r²SCAN+U gives the manganese chromium fluoride MnCrF5 (space group C2/c) an elastic constant C46 of -3.1 GPa.